Q: What does ωB97X-D3(BJ) give for the gas-phase abstraction Ta(CH3)3Cl2 + Br → Ta(CH2)(CH3)2Cl2 + HBr?
A: The C–H bond distance (reacting bond, first reactant) is 1.10 Å, the first-reactant Mayer bond order for the C–H bond that undergoes reaction is 0.93, the Hirshfeld partial charge on the Ta atom of the first reactant is 0.68 e and the first-reactant Hirshfeld net charge on the reacting C is -0.27 e.